Simulation summary

## ordered Sn₀.₇₅Ge₀.₂₅ in P4̄m2
PET-OMAD-S (machine-learned potential) results
remark: without LO-TO splitting
top zone-centre optical mode: 210 cm^-1

## ordered In₀.₅Al₀.₅P in P4̄m2, +2.4% uniaxial strain along [001], other dimensions held
PBEsol results
remark: without LO-TO splitting
top zone-centre optical mode: 397 cm^-1

## ordered PbTe₀.₂₅Se₀.₇₅ in Pm3̄m
optB86b-vdW results
remark: without LO-TO splitting
top zone-centre optical mode: 106 cm^-1

## VN in F4̄3m
PW91 results
remark: without LO-TO splitting
top zone-centre optical mode: 523 cm^-1

## ordered Hf₁.₅Zr₀.₅N in Amm2
SevenNet-l3i5 (machine-learned potential) results
remark: without LO-TO splitting
top zone-centre optical mode: 468 cm^-1

## Ba₂HfO₄ in I4/mmm, -3% uniaxial strain along [001]
PET-OMat-S (machine-learned potential) results
remark: without LO-TO splitting
top zone-centre optical mode: 580 cm^-1

## Ba₂SnPbO₆ in Fm3̄m, +2% biaxial strain in the (001) plane, other dimensions held
PBE results
remark: without LO-TO splitting
top zone-centre optical mode: 616 cm^-1

## GaAl₂As₃ in P3m1
PBEsol results
remark: without LO-TO splitting
top zone-centre optical mode: 369 cm^-1

## Mn₃PtAu₂Sb₃ in P3m1
PET-OMat-S (machine-learned potential) results
remark: without LO-TO splitting
top zone-centre optical mode: 174 cm^-1

## TiSiC₂ in P3m1
PET-OMat-S (machine-learned potential) results
remark: without LO-TO splitting
top zone-centre optical mode: 779 cm^-1

## IrIn in Pm3̄m, +3% biaxial strain in the (001) plane, other dimensions held
PBE results
remark: without LO-TO splitting
top zone-centre optical mode: 128 cm^-1

## BSb in F4̄3m
PBEsol results
remark: without LO-TO splitting
top zone-centre optical mode: 594 cm^-1